SrHfCu2Sb4 (P4mm) was studied in PBE, where its N(E) within ~0.2 eV of EF equals 0.377 states/eV per atom.
Within r2SCAN, TiCoSi (P-62m) (+1% biaxial strain in the (0001) plane) is found to have a N(E) within ~0.2 eV of EF of 0.701 states/eV per atom, an energy difference ΔE with respect to the unstrained lattice of 2.623 meV atom⁻¹ and an average in-plane normal stress (+ tensile, − compressive) of 3.185 GPa.
KMgAs (P4/nmm) (+1.5% biaxial strain in the (100) plane) was studied in HSE06@PBE, where its theoretical minimum direct band gap equals 1.642 eV.
Within PBE, PbLi6Sc (R-3m) (on the lattice of NaLi6Sc) is found to have a theoretical band gap of 0.00 eV.
GaAlN2 (P3m1) (P3m1 order with 50% unlike pairs) was studied in PBEsol, where its ΔE relative to the P3m1 ordered structure (25% unlike pairs) equals 1.651 meV atom⁻¹.
Within SCAN, a two-dimensional structure of Ga4Se3S (+1% biaxial strain in its plane) is found to have a valence band maximum below the vacuum level of 6.15 eV.
cobalt tetraphosphide (Immm) (at 12 GPa) was studied in PBE, where its V/N equals 13.1 Å³ per atom.
Within PBE+D3(BJ), Cs2NaAuCl6 (I4/mmm) (-1.2% biaxial strain in the (110) plane) is found to have an average electron effective mass of 1.30 m₀.